r2SCAN with semicore states run on a-In-Ga-O (cation ratio In:Ga = 3:1), O atom (bonded to 3 In at 2.04 to 2.19 Å), quenched structure 7, no defects (remark: such values missed their lab check; a learned potential made the glass) finished: electric quadrupole coupling constant C_Q of the O-17 nucleus = 4.81 MHz
HSE06-D3(BJ)//r2SCAN+rVV10 run on fluorinated (111) facet of bixbyite Y2O3 carrying 3.1 F per square nanometre, reaction Y* + 3 F* + SiI4(g) → Y vacancy + YF2I(g) + SiFI3(g) at a top Y atom (originally bonded to 3 O and 3 F), surface area of 1.94 nm² per cell (remark: r2SCAN+rVV10 missed its lab check on which materials etch) finished: energy change of the overall reaction per etched atom = 8.09 eV
HSE run on HfZrO4 in Pc, Al on Zr's site next to W on Hf's site, polar orthorhombic phase, Hf and Zr in alternate (001) planes, charge -2, spin 3/2, about C1 symmetry, nucleus: Zr with 7 O at 2.02 to 2.41 Å, 3.06 Å from the atom with the most spin (remark: hardly checked against measurements for such a metal; the isotropic part is numerically unsure by about 3 MHz; the isotropic part lacks core polarization) finished: ⁹¹Zr isotropic hyperfine coupling constant = 4.95 MHz
r2SCAN on HSE06 geometries run on monoclinic hafnium oxide in P21/c, No. 14, Mg–Ta defect pair (MgHf–TaHf), charge -2, spin 1/2, about C1 symmetry, nucleus: Hf with 7 O at 2.05 to 2.24 Å, 3.43 Å from the atom with the most spin (remark: hardly checked against measurements for such a metal; the isotropic part lacks core polarization) finished: ¹⁷⁷Hf Fermi contact hyperfine interaction = 20.1 MHz, ¹⁷⁷Hf dipolar HFC A_dip (A∥ = A_iso + 2A_dip) = -0.27 MHz
RPBE on rescaled r2SCAN geometries run on TiN in Fm-3m, P trapped at a vacancy of N (remark: not checked against measurements; the small cell strains the interstitial, raising its energy) finished: log₁₀(N_vac/N_host) for a trapped P fraction of 0.5 at T = 100 °C = -83.5, log₁₀(N_vac/N_host) for a trapped P fraction of 0.5 at T = 400 °C = -45.9, log₁₀(N_vac/N_host) for a trapped P fraction of 0.5 at T = 800 °C = -28.5
ωB97M-V/SMD//B3LYP-D4 run on aqueous oxidation of the Si-Si bond of SiH2(OH)-SiH3 (a silicon cluster model) by peracetic acid with HF, 3 additional explicit water molecules, 1 M preassociated etchant, stepwise oxidation (remark: this method missed its lab check) finished: gas-phase electronic energy component of the Gibbs free energy of activation at 25 °C = 19.5 kJ/mol, continuum solvation component of the Gibbs free energy barrier at 25 °C = 9.1 kJ/mol, ZPE contribution to ΔG‡ at 25 °C = 2.7 kJ/mol, finite-temperature enthalpy correction to the Gibbs free energy barrier (without ZPVE) at 25 °C = -3.2 kJ/mol, entropy correction (-TΔS) to the Gibbs activation energy at 25 °C = 57.6 kJ/mol
harmonic transition-state theory on r2SCAN+rVV10//rev-vdW-DF2 run on the reaction Ni(PF3)2* → Ni(PF3)* + PF3* on Al-terminated Ni2Al3(10-11) (remark: the same calculation in rev-vdW-DF2 missed its lab check on barriers; an adsorbate has partly split) finished: log10 of the backward rate constant in site⁻¹ s⁻¹ at 300 °C and unit coverages = 0.6
r²SCAN run on O vacancy in a stack of monoclinic HfO2(010) sandwiched between Mo(110) electrodes, distance to the outermost electrode plane 4.1 Å, interface 2, in HfO2 (monoclinic), coordination 4 Hf, sheet density 9.4×10¹³ cm⁻² (remark: one site in one model; only metastable here; only its sign was checked against measurements) finished: electron barrier shift (positive for an increase in effective work function) = 0.03 eV
GGA-PBEsol run on clean Ru(0001), band of the symmetric C-H stretch of CH3 bonded to C (one mode per cell) at the reacting site after the step AlMe2(OiPr) → AlMe(OiPr)* + Me*, in-plane cell area of 1.0 nm² (remark: not checked against measurements; the product may have lower forms) finished: IR intensity per cell with the field normal to the surface = 6.2 km/mol
rev-vdW-DF2 run on adsorbed NbBr5 on the Si-terminated (10-12) surface of NbSi2 at a preadsorbed Si coverage of 13.7 atoms nm⁻², in-plane cell area 1.53 nm² (remark: this method missed its lab check on clean surfaces; the surface itself rearranges; the layer has a lower arrangement that the search missed) finished: ΔE_ads (negative for stable adsorption) = -1.95 eV
ωB97M-V/SMD//B3LYP-D4 run on the aqueous cleavage of the Cd-Se bond of Cd(OH)(H2O)2-SeH (a cluster model of CdSe) by HCl, 3 further explicit waters, etchant at 1 mol/L, its parts already together, a path on which the metal first binds the new group (remark: this method missed its lab check; includes the metal's uptake of water; the metal may hold too few waters) finished: E_elec(RC) rel. to isolated reactants = -149.1 kJ/mol, electronic energy of TS1 relative to separated reactants, Cd–Cl forming and Cd–O breaking = -135.5 kJ/mol, E_el(intermediate) − E_el(separated reactants) with the bond intact and a new non-H2O ligand on the metal = -166.3 kJ/mol, E_el(TS2, Cd–Se cleavage) − E_el(separated reactants) = -110.4 kJ/mol, electronic energy change from the isolated reactants to the product complex = -113.7 kJ/mol
r2SCAN+rVV10 run on α-cristobalite SiO2(101) surface with 4.9 single silanol groups/nm², reaction O-TaCl2(OH)2* + H2O → O-TaCl(OH)3* + HCl (co-reactant's ligand exchange; following O-H* + TaCl5 → O-TaCl4* + HCl and then O-TaCl4* + H2O → O-TaCl3(OH)* + HCl and then O-TaCl3(OH)* + H2O → O-TaCl2(OH)2* + HCl; the grafted Ta is bonded to one O and one OH of the surface), in-plane supercell area of 1.63 nm² finished: outward dipole moment change Δμ per cell after the reaction step, relative to the surface before it, excluding any gas-phase product = 0.13 e Å
PBEsol ΔSCF on r2SCAN+rVV10 geometries run on β-Si3N4(0001):F,NH (6.0 and 6.0 nm⁻²), N atom (in C6H18N3Zr; bonded to 2 C and Zr; one of 3 alike) of reacted Zr(NMe2)4 (split into C6H18FN3Zr (with F from the slab, with no bond to the surface) and C2H6N (on Si)), at a coverage of 0.67/nm² (remark: not checked against measurements; other products may be lower) finished: change in N 1s binding energy from that of N bonded to 2 C and Zr in tetrakis(dimethylamino)zirconium vapour = 0.41 eV
r2SCAN molecular dynamics run on initially clean MgO(100) in which O is replaced by 2 Cl, 5.7 per square nanometre, recoil ejection of MgCl from the surface, collective kick of the MgCl unit (shared ligands in) along the surface normal, outward, 5 Mg–Cl and 1 Cl–Mg bonds to the surface, Mg at −1.42 Å relative to the highest atom, 1.41 nm² cell, 0 K (remark: not checked against measurements; the threshold for a recoil of one of its atoms alone could be quite different) finished: threshold recoil energy for ejection of Mg as MgCl2 = 7.74 eV
r²SCAN run on an O vacancy with added N near the interface of monoclinic HfO2(001) on amorphous SiO2, 1.5 Å into the monoclinic HfO2 from interface 1 (remark: one site in one model; a metastable level in HSE06; includes a wider rearrangement of the stack; the same calculation in HSE06 missed its lab check) finished: ε(+2/+1) − E_VBM (monoclinic HfO2) = 1.60 eV, ε(+1/0) − E_VBM (monoclinic HfO2) = 0.77 eV
B3LYP-D4/C-PCM run on second transition state in Si-O bond breaking of Si(OH)F2-OSiH3 (a SiO2 cluster) by H3O⁺-driven acid hydrolysis in water, 4 further explicit waters, etchant at 1 mol/L, associative path; at this point: H transfer finished: Si(central)–O(leaving) bond length = 1.645 angstrom, absolute value of the imaginary frequency = 296 cm-1